| crystal | space group | functional | result |
|---|---|---|---|
| PdIn10S10 | Pbam, orthorhombic | r²SCAN+rVV10 | hull distance 49 meV per atom; atomisation energy per atom 3.60 eV/atom; density 5.21 g/cm³ |
| PdSn4P2 | P2/m, monoclinic | r²SCAN+rVV10 | real part of the dielectric constant at a wavelength of 633 nm 12; ε_2 at 633 nm 19 |